Computed values

1. monoclinic Zn(HSeO3)2·2H2O in P21/c, free holes: r2SCAN + spin-orbit coupling (remark: The holes are so heavy that they may hop rather than move in bands, which the calculation assumes) absolute Seebeck coefficient S(T = 600 K) at doping level N = 1e+18 cm⁻³ 834 μV/K, absolute Seebeck coefficient S(T = 600 K) at doping level N = 1e+19 cm⁻³ 635 μV/K, absolute Seebeck coefficient S(T = 600 K) at doping level N = 1e+20 cm⁻³ 437 μV/K, absolute Seebeck coefficient S(T = 600 K) at doping level N = 1e+21 cm⁻³ 236 μV/K
2. trigonal La3Ga2AlO9 in P-3m1, free holes: HSE06 + spin-orbit coupling absolute Seebeck coefficient S(T = 900 K) at doping level N = 1e+18 cm⁻³ 884 μV/K, absolute Seebeck coefficient S(T = 900 K) at doping level N = 1e+19 cm⁻³ 686 μV/K, absolute Seebeck coefficient S(T = 900 K) at doping level N = 1e+20 cm⁻³ 487 μV/K, absolute Seebeck coefficient S(T = 900 K) at doping level N = 1e+21 cm⁻³ 292 μV/K
3. M'-type thulium tantalate: r2SCAN (remark: without LO-TO splitting) top zone-centre optical mode 822 cm-1
4. KCuZrF7 in Cmcm: r2SCAN one-dimensional rms displacement of K atoms at 0 K 0.077 Å, one-dimensional rms displacement of Cu atoms at 0 K 0.044 Å, one-dimensional rms displacement of Zr atoms at 0 K 0.035 Å, one-dimensional rms displacement of F atoms at 0 K 0.066 Å
5. orthorhombic Sr2CaP4 in Fdd2: HSE06 + spin-orbit coupling Seebeck coefficient at zero doping and T = 900 K -443 μV/K
6. orthorhombic dicesium disulfide (Cs2S2) in Immm: r2SCAN and r2SCAN+rVV10 highest polar LO phonon frequency 170 cm-1
7. orthorhombic AlSiP3 in Pnma: HSE06 + spin-orbit coupling 600 K intrinsic carrier concentration 9.7e+15 cm⁻³, 900 K intrinsic carrier concentration 3e+17 cm⁻³
8. CdZr4(PO4)6 in R-3, holes: HSE06 + spin-orbit coupling absolute Seebeck coefficient S(T = 900 K) at doping level N = 1e+18 cm⁻³ 765 μV/K, absolute Seebeck coefficient S(T = 900 K) at doping level N = 1e+19 cm⁻³ 567 μV/K, absolute Seebeck coefficient S(T = 900 K) at doping level N = 1e+20 cm⁻³ 369 μV/K, absolute Seebeck coefficient S(T = 900 K) at doping level N = 1e+21 cm⁻³ 176 μV/K